Formula  Symmetry  Case  Functional  Remark  Result  experimental value
triclinic As2 Se3  P-1  at 300 K  r2SCAN+rVV10  -  lattice thermal conductivity 0.81 W/(m K); isotopically pure lattice thermal conductivity 0.82 W/(m K); lattice thermal conductivity in 100 nm grains 0.69 W/(m K); lattice thermal diffusivity 0.57 mm²/s; isochoric heat capacity 1.42 MJ/(m³ K); heat capacity weighted anharmonic linewidth percent of frequency 1.9  As2 Se3 (phase not stated): thermal conductivity = 1.4 W/(m K) (polycrystal, 300 K, approximate value)
γ2-Mn5Al8  -  at 300 K  r2SCAN  metallic, and in good metals electrons carry most of the heat; the lattice part leaves out scattering by electrons, so may be too high  lattice thermal conductivity (a) 2.6 W/(m K); lattice thermal conductivity (b) 2.6 W/(m K); lattice thermal conductivity (c) 2.6 W/(m K)  -
hexagonal Al1 C1 O1 Sc1  P63mc  at 600 K  r2SCAN  -  lattice thermal conductivity (a) 12 W/(m K); lattice thermal conductivity (b) 12 W/(m K); lattice thermal conductivity (c) 10 W/(m K)  -
orthorhombic Cu1 Mn1 S4 Sb1  Imma  at 600 K  r2SCAN  metallic, and in good metals electrons carry most of the heat; the lattice part leaves out scattering by electrons, so may be too high  lattice thermal conductivity (a) 1.9 W/(m K); lattice thermal conductivity (b) 2.1 W/(m K); lattice thermal conductivity (c) 1.8 W/(m K)  -
monoclinic As1 Cl1 Cu2 O4  P21/m  at 300 K  r2SCAN  -  lattice thermal conductivity (a) 2.1 W/(m K); lattice thermal conductivity (b) 3.1 W/(m K); lattice thermal conductivity (c) 4.1 W/(m K)  -
rhombohedral Cr3 In1 S8 Zn2  R-3m  at 600 K  r2SCAN  -  lattice thermal conductivity 5.3 W/(m K); isotopically pure lattice thermal conductivity 5.3 W/(m K); lattice thermal conductivity in 100 nm grains 3.0 W/(m K); lattice thermal diffusivity 2.5 mm²/s; isochoric heat capacity 2.14 MJ/(m³ K); heat capacity weighted anharmonic linewidth percent of frequency 2.2  -
Ba2ZnGe2O7  P-421m  at 600 K  r2SCAN  -  lattice thermal conductivity (a) 1.4 W/(m K); lattice thermal conductivity (b) 1.4 W/(m K); lattice thermal conductivity (c) 1.1 W/(m K)  -
triclinic F6 Ga1 Pd1  P-1  at 600 K  r2SCAN  -  lattice thermal conductivity 4.6 W/(m K); isotopically pure lattice thermal conductivity 4.6 W/(m K); lattice thermal conductivity in 100 nm grains 3.9 W/(m K); lattice thermal diffusivity 1.4 mm²/s; isochoric heat capacity 3.26 MJ/(m³ K); heat capacity weighted anharmonic linewidth percent of frequency 6.2  -
monoclinic P5 Y1  P21/m  at 300 K  r2SCAN  -  lattice thermal conductivity (a) 7.2 W/(m K); lattice thermal conductivity (b) 11 W/(m K); lattice thermal conductivity (c) 10 W/(m K)  -
rhombohedral Cu1 Sc1 Te2  R3m  at 300 K  r2SCAN+rVV10  -  lattice thermal conductivity 4.8 W/(m K); isotopically pure lattice thermal conductivity 4.8 W/(m K); lattice thermal conductivity in 100 nm grains 2.9 W/(m K); lattice thermal diffusivity 3.1 mm²/s; isochoric heat capacity 1.53 MJ/(m³ K); heat capacity weighted anharmonic linewidth percent of frequency 2.0  -
rhombohedral C2 Mg1 Mn1 O6  R-3  at 300 K  r2SCAN+U  -  lattice thermal conductivity 8.5 W/(m K); isotopically pure lattice thermal conductivity 8.6 W/(m K); lattice thermal conductivity in 100 nm grains 6.5 W/(m K); lattice thermal diffusivity 3.3 mm²/s; isochoric heat capacity 2.60 MJ/(m³ K); heat capacity weighted anharmonic linewidth percent of frequency 1.4  -
CuAuS  Cmcm  at 300 K  r2SCAN  -  lattice thermal conductivity (a) 4.2 W/(m K); lattice thermal conductivity (b) 1.6 W/(m K); lattice thermal conductivity (c) 3.1 W/(m K)  -
TbMoO4Cl  C2/m  at 300 K  r2SCAN  -  lattice thermal conductivity (a) 1.9 W/(m K); lattice thermal conductivity (b) 1.8 W/(m K); lattice thermal conductivity (c) 2.2 W/(m K)  -
rhombohedral Mg5 Ni3 O8  R-3m  at 300 K  r2SCAN+U  -  lattice thermal conductivity (a) 24 W/(m K); lattice thermal conductivity (b) 24 W/(m K); lattice thermal conductivity (c) 23 W/(m K)  -
orthorhombic Ho2 S3  Pnma  at 600 K  r2SCAN  -  lattice thermal conductivity (a) 1.5 W/(m K); lattice thermal conductivity (b) 2.2 W/(m K); lattice thermal conductivity (c) 1.6 W/(m K)  -
cubic Mn1 Rh1 Si1 Ti1  F-43m  at 600 K  r2SCAN  -  lattice thermal conductivity 12 W/(m K); isotopically pure lattice thermal conductivity 12 W/(m K); lattice thermal conductivity in 100 nm grains 9.6 W/(m K); lattice thermal diffusivity 3.8 mm²/s; isochoric heat capacity 3.19 MJ/(m³ K); heat capacity weighted anharmonic linewidth percent of frequency 0.69  -